DFT results

| crystal | symmetry | functional | result |
|---|---|---|---|
| Na₂LiTl₂ | I4/mmm, no. 139 | GGA-PBE | formation enthalpy -0.14 eV atom⁻¹ |
| Cu₂HfBr₆ | R3̄, no. 148 | r2SCAN+rVV10 | magnetic moment 0.00 μB/atom |
| NiAlSi | Pnma, no. 62 | r²SCAN | magnetic moment 0.00 μB/atom |
| K₂NaSbSe₄ | I4̄2m, no. 121 | r2SCAN+rVV10 | volume 29.1 Å³/atom |
| TaSeS | Pm, no. 6 | r2SCAN with spin-orbit coupling | average spin splitting at the Fermi level (r2SCAN) 163 meV |
| RbCu4S3 | P4/mmm | r²SCAN | ρ(300 K) 86.8 micro-ohm cm |
| YZnSb | P6₃/mmc, no. 194 | r²SCAN | hyperbolic window width ΔE 0.00 eV; chroma √(a*² + b*²) 11; L* 79; red–green coordinate a* 4; colour coordinate b* 10; minimum ħω_p over polarizations 2.37 eV |
| Hg₃IrF₆ | P3̄1m, no. 162 | optB86b-vdW | formation enthalpy -1.24 eV atom⁻¹ |